DFT results

Crystal & Symmetry & Case & Functional & Isotropic ¹⁷O HFCC [MHz] & Anisotropic part b of the ¹⁷O hyperfine interaction (A∥ = a_iso + 2b) [MHz] & C_Q(¹⁷O) [MHz] & ∫(ρ↑ − ρ↓) dV over the atom's Voronoi cell [electrons] \\
\hline
monoclinic HfO2 & P21/c & Sn on Hf's site next to Sn on Hf's site, charge +1, spin 1/2, about C1 symmetry, nucleus: O with 1 Sn at 2.17 Å and 2 Hf at 2.18 to 2.24 Å, with the most spin & DD-PBE0 on HSE06 geometries & -44.1 & -116 & -12.6 & 0.775 \\